First-principles data

Formula	Space group	Method	Remark	ΔH_mix relative to Ga8P3As4Sb (Pm) and Al8P3As4Sb (Pm) [meV per atom]
Al7GaP3As4Sb	Pm, #6	PBEsol+D3	doubtful: it includes the strain energy of another functional's geometry	2.552